| compound | system | method | remark | result |
|---|---|---|---|---|
| amorphous In-Ga mixed oxide with a molar In-to-Ga ratio of 1:5 | O atom (bonded to 3 Ga; 2.83 Å from the defect) at an O vacancy (charge +2; the missing O was bonded to 3 Ga; nearest metals Ga at 1.8 Å, Ga at 1.9 Å, Ga at 3.3 Å, Ga at 3.5 Å and Ga at 3.6 Å) | r2SCAN | such values missed their lab check; a learned potential made the glass; includes a lasting rearrangement of the glass | ¹⁷O quadrupolar coupling constant C_Q 4.74 MHz; EFG tensor asymmetry 0.57 |
| amorphous phase of In-Ga-Zn-O with 2:3:1 cation stoichiometry | O atom (bonded to 1 In and 2 Ga; 3.58 Å from the defect) at interstitial H (charge +1; as a hydroxyl; nearest metals Ga at 2.4 Å, Ga at 2.7 Å, Ga at 2.7 Å, Ga at 3.4 Å and In at 3.5 Å) | r2SCAN | such values missed their lab check; a learned potential made the glass | ¹⁷O quadrupolar coupling constant C_Q 5.09 MHz; EFG tensor asymmetry 0.54 |
| amorphous In-Zn oxide (In:Zn = 5:1) | O atom (bonded to 3 In; 2.62 Å from the defect) at an O vacancy (charge +2; the missing O was bonded to 4 In; nearest metals In at 2.1 Å, In at 2.4 Å, In at 2.6 Å, In at 3.1 Å and In at 3.1 Å) | HSE06 on r2SCAN geometries | such values missed their lab check; a learned potential made the glass | ¹⁷O quadrupolar coupling constant C_Q 5.51 MHz |
| amorphous Ga-Zn oxide (Ga:Zn = 2:1) | O atom (bonded to 2 Ga and 1 Zn; 3.99 Å from the defect) at interstitial H (charge +1; as a hydroxyl; nearest metals Ga at 2.3 Å, Zn at 2.6 Å, Zn at 2.6 Å, Ga at 3.0 Å and Zn at 3.3 Å) | LAK on r2SCAN geometries | such values missed their lab check; a learned potential made the glass | ¹⁷O quadrupolar coupling constant C_Q 2.37 MHz |
| amorphous In-Zn mixed oxide with a molar In-to-Zn ratio of 2:1 | O atom (bonded to 4 In; to 3 In and 1 Zn without the defect; 2.11 Å from the defect) at an O vacancy holding one H (charge -1; as H on metal; the missing O was bonded to 2 In and 2 Zn; nearest metals Zn at 2.1 Å, Zn at 2.2 Å, In at 2.5 Å, In at 2.5 Å and In at 3.2 Å) | HSE06 on r2SCAN geometries | such values missed their lab check; a learned potential made the glass; the structure isn't a minimum in HSE06; it may ionize in a larger cell; metals trap two of the electrons, and in HSE06 such forms are almost never as stable as charge +1; includes a lasting rearrangement of the glass | ¹⁷O quadrupolar coupling constant C_Q 5.42 MHz |
| amorphous In-Ga mixed oxide with a molar In-to-Ga ratio of 1:2 | O atom (bonded to 2 Ga; to 1 In and 2 Ga without the defect; 1.37 Å from the defect) at interstitial H (charge -1; as a hydroxyl; nearest metals Ga at 2.4 Å, Ga at 2.4 Å, Ga at 2.5 Å, Ga at 2.7 Å and In at 2.9 Å) | HSE06 on r2SCAN geometries | such values missed their lab check; a learned potential made the glass; metals trap two of the electrons, and in HSE06 such forms are almost never as stable as charge +1; includes a lasting rearrangement of the glass | ¹⁷O quadrupolar coupling constant C_Q -4.62 MHz |
| amorphous Ga-Zn oxide (Ga:Zn = 1:1) | O atom (neighbours Ga at 1.94 Å (which has 4 O), Zn at 2.01 Å (4 O), Zn at 2.04 Å (4 O), Ga at 2.14 Å (4 O); 2.61 Å from the defect) at an O vacancy (charge 0; the missing O was bonded to 3 Ga; nearest metals Ga at 1.6 Å, Ga at 1.7 Å, Ga at 2.4 Å, Zn at 3.0 Å and Zn at 3.4 Å) | r2SCAN | such values missed their lab check; a learned potential made the glass | ¹⁷O quadrupolar coupling constant C_Q 1.51 MHz; EFG tensor asymmetry 0.29 |
| amorphous In-Ga oxide (In:Ga = 2:1) | O atom (bonded to 2 In and 1 Ga at 1.85 to 2.12 Å), defect-free, quenched sample 8 | r2SCAN | such values missed their lab check; a learned potential made the glass | ¹⁷O quadrupolar coupling constant C_Q 5.90 MHz; EFG tensor asymmetry 0.05 |
| amorphous phase of In-Ga-Zn-O with 1:4:1 cation stoichiometry | O atom (bonded to 2 Ga and 1 Zn; to 2 Ga and 2 Zn without the defect; 2.62 Å from the defect) at an O vacancy holding one H (charge -1; as H on metal; the missing O was bonded to 1 In, 1 Ga and 2 Zn; nearest metals Zn at 1.9 Å, Zn at 2.0 Å, Ga at 2.2 Å, In at 2.2 Å and Ga at 3.4 Å) | HSE06 on r2SCAN geometries | such values missed their lab check; a learned potential made the glass; metals trap two of the electrons, and in HSE06 such forms are almost never as stable as charge +1; includes a lasting rearrangement of the glass | ¹⁷O quadrupolar coupling constant C_Q 5.09 MHz |
| amorphous phase of In-Ga-Zn-O with 4:2:3 cation stoichiometry | O atom (bonded to 2 In and 1 Zn; to 3 In and 1 Zn without the defect; 3.00 Å from the defect) at an O vacancy with one H 2.8 Å away (charge -1; as H on metal; the missing O was bonded to 3 In; the metals nearest to the vacant site are In at 1.9 Å, In at 2.0 Å, In at 2.5 Å, In at 3.1 Å and In at 3.2 Å) | LAK on r2SCAN geometries | such values missed their lab check; a learned potential made the glass; metals trap two of the electrons, and in HSE06 such forms are almost never as stable as charge +1; the sign means little, as η is near 1 | ¹⁷O quadrupolar coupling constant C_Q 2.91 MHz |
| amorphous In-Ga-Zn oxide (In:Ga:Zn = 5:1:6) | O atom (bonded to 1 In and 3 Zn; 2.85 Å from the defect) at interstitial H (charge -1; as H on metal; nearest metals Zn at 1.6 Å, Zn at 1.7 Å, In at 3.1 Å, In at 3.4 Å and Zn at 3.4 Å) | HSE06 on r2SCAN geometries | such values missed their lab check; a learned potential made the glass; usually not the lowest form at this charge; includes a lasting rearrangement of the glass | ¹⁷O quadrupolar coupling constant C_Q -2.60 MHz |
| amorphous Ga-Zn mixed oxide with a molar Ga-to-Zn ratio of 1:5 | O atom (bonded to 1 Ga and 2 Zn; to 1 Ga and 3 Zn without the defect; 3.54 Å from the defect) at an O vacancy (charge +2; the missing O was bonded to 4 Zn; nearest metals Zn at 1.6 Å, Zn at 1.9 Å, Zn at 2.2 Å, Zn at 2.5 Å and Zn at 3.1 Å) | HSE06 on r2SCAN geometries | such values missed their lab check; a learned potential made the glass; includes a lasting rearrangement of the glass | ¹⁷O quadrupolar coupling constant C_Q 4.19 MHz |